When a free-standing (001) film of 6 cation layers cut from antipolar orthorhombic (Pbca) HfO2 (indexed on a 10.0 × 5.2 × 5.0 Å cell, bare, doped with 1 Si for Hf per 52 Å² cell, dopants in the second cation layer) is calculated with LDA on r2SCAN+rVV10 geometries (remark: not checked against measurements; includes a lasting rearrangement of the host), the solution energy (taking up α-cristobalite and giving off monoclinic HfO2) is 0.202 eV per Si and the change on doping in the vacuum-level step (face near the dopants minus far face) is -0.29 eV.